the gas-phase reaction SiMe2(NMe2)2 + HF → SiMe2F(NMe2) + HNMe2 was studied in ωB97M(2)//PBE0-D3(BJ) (remark: not checked against measurements), where its ΔH_rxn at 298 K equals -92.3 kJ mol⁻¹. the gas-phase proton-transfer reaction CuCl + HI → CuI + HCl was studied in ωB97M-V//ωB97X-D3(BJ) (remark: this method missed its lab check on transition metals' reaction enthalpies), where its ΔrH(298 K) equals -41.0 kJ mol⁻¹, its free enthalpy of reaction ΔrG at 100 °C and 1 bar equals -40.5 kJ mol⁻¹, its free enthalpy of reaction ΔrG at 200 °C and 1 bar equals -40.3 kJ mol⁻¹, its free enthalpy of reaction ΔrG at 300 °C and 1 bar equals -40.2 kJ mol⁻¹ and its free enthalpy of reaction ΔrG at 400 °C and 1 bar equals -40.1 kJ mol⁻¹.